Simulation summary

According to r2SCAN meta-GGA, AgTlSe2 [R-3m, #166] has a heat of formation of -0.20 eV per atom.
According to vdW-DF3-opt1, ordered Sn0.4Si0.2Ge0.4 [R3m, #160] (remark: doubtful: it includes the strain energy of another functional's geometry) has a heat of formation of 0.11 eV per atom.
At the HSE06 hybrid DFT level, AgTlGeBr6 [P312] (remark: without LO-TO splitting) shows an ω_max(Γ) of 211 cm-1.
According to MACE-MPA-0 (machine-learned potential), ordered Ga0.5Al0.25In0.25As0.75Sb0.25 [Cm, #8] has a bulk elastic modulus of 55 GPa.
According to Stillinger-Weber (force field), ordered Cd0.6Zn0.4Se0.8Te0.2 [Cm, #8] (remark: without LO-TO splitting) has an ω_max(Γ) of 306 cm-1.
According to DFT-LDA, NbMoSeTe3 [P3m1, #156] (+3% biaxial strain in the (0001) plane) has a net magnetic moment μ of 0.00 μB/atom.
According to GGA-PBEsol, GaB2Sb3 [P3m1] (remark: without LO-TO splitting) has an ω_max(Γ) of 572 cm-1.
At the r2SCAN meta-GGA level, Ga2AlNP2 [I-4m2, #119] (-2.4% biaxial strain in the (001) plane) shows an out-of-plane strain ε_⊥ for the (001) orientation of 2.297 %.
At the DFT-LDA level, Ta2CrFe [Fm-3m, #225] (+3% biaxial strain in the (001) plane, other dimensions held) shows a D(E) averaged from about 0.2 eV below to about 0.2 eV above E_F of 0.593 states/eV per atom, a Fermi velocity averaged over the Fermi surface of 2.703 10⁵ m/s, an E(ε) − E(0) of 45.57 meV per atom and an average in-plane stress (tensile positive) of 16.71 GPa.
At the MACE-MPA-0 (machine-learned potential) level, ordered TaW0.5Mo0.5C2 [Pmm2, #25] shows a mean atomic volume of 10.8 Å³/atom.
According to WC, iridium dioxide [P4_2/mnm, #136] has a D(E) averaged from about 0.4 eV below to about 0.4 eV above E_F of 0.471 states/eV per atom.
At the Tersoff (force field) level, Ge3Si7 [R3m] (-0.75% biaxial strain in the (0001) plane) shows a mean atomic volume of 20.5 Å³/atom.